DFT results

At the HSE06 ΔSCF on r2SCAN+rVV10 geometries level, a surface Zr atom (bonded to 6 O, and to P of the adsorbate; 1.1 Å below the adsorbate-free surface's top heavy atom) beside intact adsorbed PH3 on bare monoclinic ZrO2(-111) (coverage 0.75 per nm²) (remark: its lab check passed, but had no case like this; less sure for a transition metal in a compound) shows a Zr 3d5/2 core-level shift with respect to the substrate line of 0.13 eV.